{"formula": "Ca3SO5", "sg": "Imm2", "xc": "MACE-MPA-0 (machine-learned potential)", "remark": "doubtful: the cell and its end members may not have kept one structure", "energy of mixing ΔE_mix (reference states: CaO2 and CaS2, both in space group Immm) [meV/atom]": -20.86}